{"formula": "BaGa3", "sg": "P6_3/mmc", "xc": "HSE06", "D(E) averaged from about 0.2 eV below to about 0.2 eV above E_F [states/eV per atom]": 0.517}
{"formula": "NbRu5", "sg": "Cmmm", "case": "(100) surface, 3.8 Å film", "xc": "r²SCAN", "D(E) averaged from about 0.2 eV below to about 0.2 eV above E_F [states/eV per atom]": 1.503}
{"formula": "Sc2NiCu6", "sg": "C2/m", "case": "(001) surface, 11.2 Å film", "xc": "r²SCAN", "D(E) averaged from about 0.2 eV below to about 0.2 eV above E_F [states/eV per atom]": 0.548}
{"formula": "Ti2MoAu", "sg": "P4/mmm", "case": "(110) surface plane, 9.1 Å film", "xc": "PBEsol", "D(E) averaged from about 0.2 eV below to about 0.2 eV above E_F [states/eV per atom]": 0.890}
{"formula": "ZrTiAs2", "sg": "P63mc", "case": "(11-20) surface, 3.7 Å film", "xc": "HSE06", "D(E) averaged from about 0.2 eV below to about 0.2 eV above E_F [states/eV per atom]": 0.358}
{"formula": "Rh3BSn", "sg": "I4/mcm", "case": "(100) surface plane, 8.6 Å film", "xc": "r2SCAN+SOC", "D(E) averaged from about 0.2 eV below to about 0.2 eV above E_F [states/eV per atom]": 0.442}
{"formula": "V7Mo2", "sg": "C2/m", "case": "(100) surface plane, 4.5 Å film", "xc": "HSE06", "D(E) averaged from about 0.2 eV below to about 0.2 eV above E_F [states/eV per atom]": 0.597}
{"formula": "Zr6PdIn", "sg": "I4/mmm", "case": "(100) surface plane, 6.6 Å film", "xc": "r²SCAN", "D(E) averaged from about 0.2 eV below to about 0.2 eV above E_F [states/eV per atom]": 1.435}
{"formula": "Gd2B3C2", "sg": "Cmmm", "case": "(010) surface plane, 6.8 Å film", "xc": "r²SCAN", "D(E) averaged from about 0.2 eV below to about 0.2 eV above E_F [states/eV per atom]": 0.310, "electron spin polarization in an energy window around E_F [%]": -8.51, "highest spin magnetic moment among all atomic sites [μ_B]": 6.834}
{"formula": "Y2Ni2Sn", "case": "(010) film, about 11 Å thick, with Pt for the outermost Ni", "xc": "r²SCAN", "D(E) averaged from about 0.2 eV below to about 0.2 eV above E_F [states/eV per atom]": 0.600}
{"formula": "Ti3Al7", "sg": "C2/m", "case": "(110) surface plane, 11.2 Å film", "xc": "PBEsol", "D(E) averaged from about 0.2 eV below to about 0.2 eV above E_F [states/eV per atom]": 0.522}
{"formula": "Y3C", "sg": "Immm", "case": "(010) surface plane, 5.0 Å film", "xc": "HSE06", "remark": "doubtful", "D(E) averaged from about 0.2 eV below to about 0.2 eV above E_F [states/eV per atom]": 0.455}
{"formula": "SrPd4Si4", "sg": "I4/m", "case": "(101) surface plane, 8.0 Å film", "xc": "HISS", "D(E) averaged from about 0.2 eV below to about 0.2 eV above E_F [states/eV per atom]": 0.243}
{"formula": "RuIrCo3", "sg": "Imm2", "case": "(010) surface, 3.5 Å film", "xc": "r²SCAN", "D(E) averaged from about 0.2 eV below to about 0.2 eV above E_F [states/eV per atom]": 0.934, "electron spin polarization in an energy window around E_F [%]": -2.66, "highest spin magnetic moment among all atomic sites [μ_B]": 1.965}
{"formula": "MnP-type zirconium monotelluride", "sg": "Pnma", "case": "(110) surface plane, 8.3 Å film", "xc": "PBEsol", "D(E) averaged from about 0.2 eV below to about 0.2 eV above E_F [states/eV per atom]": 0.846}
{"formula": "RhPdAgIn", "sg": "F-43m", "case": "(110) surface plane, 9.0 Å film", "xc": "r²SCAN", "D(E) averaged from about 0.2 eV below to about 0.2 eV above E_F [states/eV per atom]": 0.353}
{"formula": "TiPd2Au4", "sg": "C2/m", "case": "(100) surface plane, 13.5 Å film", "xc": "PBEsol", "D(E) averaged from about 0.2 eV below to about 0.2 eV above E_F [states/eV per atom]": 0.581}
{"formula": "Sc4Ag2InAl", "sg": "R-3m", "case": "(10-10) surface, 7.0 Å film", "xc": "LDA", "D(E) averaged from about 0.2 eV below to about 0.2 eV above E_F [states/eV per atom]": 1.054}
{"formula": "LuRe2", "sg": "P63/mmc", "case": "(10-10) surface, 4.6 Å film", "xc": "HSE06", "D(E) averaged from about 0.2 eV below to about 0.2 eV above E_F [states/eV per atom]": 0.641}
{"formula": "Ba2Pd6GaAl", "sg": "R-3", "case": "(11-20) surface plane, 13.3 Å film", "xc": "HSE06", "D(E) averaged from about 0.2 eV below to about 0.2 eV above E_F [states/eV per atom]": 0.311}
{"formula": "Ba2Sr3Pd", "sg": "Immm", "xc": "rMS-RPBEl", "D(E) averaged from about 0.2 eV below to about 0.2 eV above E_F [states/eV per atom]": 0.948}
{"formula": "TiCoPtGa", "sg": "I-4m2", "case": "(100) surface plane, 5.8 Å film", "xc": "LDA", "D(E) averaged from about 0.2 eV below to about 0.2 eV above E_F [states/eV per atom]": 0.967}
{"formula": "TaNb3Ti2C6", "sg": "C2/m", "case": "(110) surface plane, 8.9 Å film", "xc": "PBEsol", "D(E) averaged from about 0.2 eV below to about 0.2 eV above E_F [states/eV per atom]": 0.316}
{"formula": "Pd6Sn2Si", "case": "(10-10) film, about 12 Å thick (on the ordered crystal's own axes), with Ni for the outermost Pd", "xc": "HISS+SOC", "D(E) averaged from about 0.2 eV below to about 0.2 eV above E_F [states/eV per atom]": 0.224}
{"formula": "Sc3RuAl3Sn2", "sg": "P-62m", "case": "(10-10) surface plane, 18.0 Å film", "xc": "r²SCAN", "D(E) averaged from about 0.2 eV below to about 0.2 eV above E_F [states/eV per atom]": 0.355}
{"formula": "PdNiSn4", "sg": "P2_1/c", "case": "(010) surface plane, 13.9 Å film", "xc": "HSE06", "remark": "doubtful", "D(E) averaged from about 0.2 eV below to about 0.2 eV above E_F [states/eV per atom]": 0.257}
{"formula": "SrAg2GaS4", "sg": "I-42m", "case": "(100) surface, 13.5 Å film", "xc": "PBEsol", "remark": "doubtful: the cells may differ in a second way, such as a distortion that only some of them made, so their differences needn't come from the stated change", "D(E) averaged from about 0.2 eV below to about 0.2 eV above E_F [states/eV per atom]": 0.399}
{"formula": "CoCu2Al", "sg": "C2/m", "case": "(010) surface plane, 6.7 Å film", "xc": "r2SCAN+rVV10", "D(E) averaged from about 0.2 eV below to about 0.2 eV above E_F [states/eV per atom]": 0.453, "electron spin polarization in an energy window around E_F [%]": -13.32, "highest spin magnetic moment among all atomic sites [μ_B]": 1.767}
{"formula": "ruthenium monohydride (RuH)", "sg": "Fm-3m", "case": "(110) surface plane, 8.4 Å film", "xc": "HISS", "D(E) averaged from about 0.2 eV below to about 0.2 eV above E_F [states/eV per atom]": 0.350}
{"formula": "Rh2Pd7", "sg": "P-31m", "case": "(10-10) surface plane, 8.2 Å film", "xc": "r²SCAN", "D(E) averaged from about 0.2 eV below to about 0.2 eV above E_F [states/eV per atom]": 1.880}
{"formula": "Ti2GaN", "sg": "P6_3/mmc", "case": "(10-10) surface plane, 5.2 Å film", "xc": "r²SCAN", "D(E) averaged from about 0.2 eV below to about 0.2 eV above E_F [states/eV per atom]": 0.649}
{"formula": "HfTaCN", "sg": "P3m1", "xc": "EV93", "D(E) averaged from about 0.2 eV below to about 0.2 eV above E_F [states/eV per atom]": 0.200, "average v_F [10⁵ m/s]": 4.837}